Computed values

Crystal  Symmetry  Functional  avg. NN distance at the Hf site (6 neighbors) [angstrom]
monoclinic HfVS$_2$Se$_2$  C2/m, #12  r2SCAN+rVV10  2.555